First-principles data

bare GaN(10-10) surface, C atom (bonded to H and 2 C, and to Ga of the surface) of intact adsorbed acetylacetone (enol), surface concentration Γ = 1.01 nm⁻² by r2SCAN+rVV10 (remark: at best metastable, as a reacted form is lower) → bond length C-H 1.09 Å, shortest bond length C-C 1.42 Å, longest bond length C-C 1.58 Å, bond length C-Ga (to the surface) 2.08 Å, height above the adsorbate-free surface's top heavy atom 1.9 Å